InPt4Ba2As3 in P-4m2 by DFT-r2SCAN -> free-carrier plasma energy without interband screening 3.76 eV, minimum unscreened plasma energy over polarizations 2.21 eV, lowest plasmon excitation energy 12.51 eV, −ε′/ε″ (633 nm) 0.22, solar absorptance at zero transmittance 45 %, daylight transmittance of a 10 nm film 36 %
In2Au2Mg in Pmmn by DFT-r2SCAN -> free-carrier plasma energy without interband screening 6.87 eV, minimum unscreened plasma energy over polarizations 5.34 eV, lowest plasmon excitation energy 10.46 eV, −ε′/ε″ (633 nm) 0.60, solar absorptance at zero transmittance 28 %, daylight transmittance of a 10 nm film 23 %
AuCu3Sr2As4 in P-4m2 by DFT-r2SCAN -> free-carrier plasma energy without interband screening 4.33 eV, minimum unscreened plasma energy over polarizations 2.45 eV, lowest plasmon excitation energy 14.43 eV, solar absorptance at zero transmittance 49 %, daylight transmittance of a 10 nm film 41 %, spectral extent of optical hyperbolicity 0.23 eV
ZnRh2Cr in P4/mmm by DFT-r2SCAN -> free-carrier plasma energy without interband screening 3.23 eV, −ε′/ε″ (633 nm) 0.08, solar absorptance at zero transmittance 38 %, daylight transmittance of a 10 nm film 15 %, average interband contribution to Im(ε) in the 800–2500 nm range 46
IrRu4V5 in P4/mmm by DFT-r2SCAN -> free-carrier plasma energy without interband screening 4.47 eV, minimum unscreened plasma energy over polarizations 2.84 eV, lowest plasmon excitation energy 10.91 eV, solar absorptance at zero transmittance 36 %, daylight transmittance of a 10 nm film 11 %, spectral extent of optical hyperbolicity 0.00 eV
SnMgCa2 in Fm-3m by DFT-r2SCAN -> free-carrier plasma energy without interband screening 2.98 eV, lowest plasmon excitation energy 11.29 eV, solar absorptance at zero transmittance 42 %, daylight transmittance of a 10 nm film 21 %, average interband contribution to Im(ε) in the 800–2500 nm range 29
Hf6NiBi2 in P-62m by DFT-r2SCAN -> free-carrier plasma energy without interband screening 3.27 eV, minimum unscreened plasma energy over polarizations 1.51 eV, lowest plasmon excitation energy 17.85 eV, solar absorptance at zero transmittance 47 %, daylight transmittance of a 10 nm film 26 %, spectral extent of optical hyperbolicity 0.17 eV
NiGa5 in I4/mcm by DFT-r2SCAN -> free-carrier plasma energy without interband screening 5.09 eV, minimum unscreened plasma energy over polarizations 3.79 eV, lowest plasmon excitation energy 14.84 eV, −ε′/ε″ (633 nm) 0.25, solar absorptance at zero transmittance 29 %, daylight transmittance of a 10 nm film 8 %
Ir2Mg2Ba in I4/mmm by DFT-r2SCAN -> free-carrier plasma energy without interband screening 1.73 eV, minimum unscreened plasma energy over polarizations 1.15 eV, lowest plasmon excitation energy 10.47 eV, solar absorptance at zero transmittance 46 %, daylight transmittance of a 10 nm film 19 %, spectral extent of optical hyperbolicity 0.00 eV
PdNb2Hf in P4mm by DFT-r2SCAN -> free-carrier plasma energy without interband screening 4.57 eV, minimum unscreened plasma energy over polarizations 3.83 eV, lowest plasmon excitation energy 12.74 eV, −ε′/ε″ (633 nm) 0.26, solar absorptance at zero transmittance 35 %, daylight transmittance of a 10 nm film 18 %
Al3Rh2Ca in Cmcm by DFT-r2SCAN -> free-carrier plasma energy without interband screening 3.73 eV, minimum unscreened plasma energy over polarizations 3.18 eV, lowest plasmon excitation energy 15.50 eV, −ε′/ε″ (633 nm) 0.43, solar absorptance at zero transmittance 40 %, daylight transmittance of a 10 nm film 41 %
GaRuNiV in I-4m2 by DFT-r2SCAN -> free-carrier plasma energy without interband screening 1.55 eV, minimum unscreened plasma energy over polarizations 1.14 eV, lowest plasmon excitation energy 18.08 eV, solar absorptance at zero transmittance 40 %, daylight transmittance of a 10 nm film 10 %, spectral extent of optical hyperbolicity 0.00 eV
Y6PtSe5 in C2/m by DFT-r2SCAN -> free-carrier plasma energy without interband screening 1.52 eV, minimum unscreened plasma energy over polarizations 1.42 eV, lowest plasmon excitation energy 15.90 eV, −ε′/ε″ (633 nm) 0.13, solar absorptance at zero transmittance 58 %, daylight transmittance of a 10 nm film 57 %
Mg3Pd3AgZn2 in P-62m by DFT-r2SCAN -> free-carrier plasma energy without interband screening 5.97 eV, minimum unscreened plasma energy over polarizations 5.56 eV, lowest plasmon excitation energy 11.02 eV, −ε′/ε″ (633 nm) 0.56, solar absorptance at zero transmittance 29 %, daylight transmittance of a 10 nm film 31 %
Al3La2Ge in R-3m by DFT-r2SCAN -> free-carrier plasma energy without interband screening 3.39 eV, minimum unscreened plasma energy over polarizations 3.16 eV, lowest plasmon excitation energy 13.32 eV, −ε′/ε″ (633 nm) 0.06, solar absorptance at zero transmittance 38 %, daylight transmittance of a 10 nm film 17 %
Sc2ZrGa in P4/mmm by DFT-r2SCAN -> free-carrier plasma energy without interband screening 3.54 eV, minimum unscreened plasma energy over polarizations 3.45 eV, lowest plasmon excitation energy 14.27 eV, −ε′/ε″ (633 nm) 0.31, solar absorptance at zero transmittance 43 %, daylight transmittance of a 10 nm film 29 %